According to HISS, monoclinic CH7P7O4 in Pc (-1% biaxial strain in the (100) plane) (remark: doubtful: the result may have an error that comes from the set-up or the analysis) has an electron band mass of 2.42 m_e.
Experimentally, GaP (zincblende, F-43m) at ambient pressure has an electron mass of 0.35 m_e. According to SCAN+rVV10, wurtzite gallium phosphide (at 6 GPa) (remark: doubtful) has an electron band mass of 0.31 m_e.
At the r2SCAN+D3(BJ) level, Sb2SSe2 in C2/m (at 0.5 GPa) shows an electron band mass of 0.19 m_e.
According to MGGAC, orthorhombic KAgO2 in Pmmm has an electron band mass of 0.83 m_e.
At the HSE06 level, monoclinic LiIn2Te3I in Cm shows an electron band mass of 0.24 m_e.
At the r2SCAN+D3(BJ) level, C5H4F2OS2 in C2/c (+1.5% biaxial strain in the (100) plane) (remark: doubtful) shows an electron band mass of 2.72 m_e.
According to r2SCAN+rVV10, orthorhombic chlorine in Pbca (remark: doubtful: it relaxed to a cell whose proportions differ from the given one's by over 8%) has an electron band mass of 1.84 m_e.
According to optB88-vdW, monoclinic C10H8I2N2Pt in C2/c (at 6 GPa) (remark: doubtful) has an electron band mass of 2.48 m_e.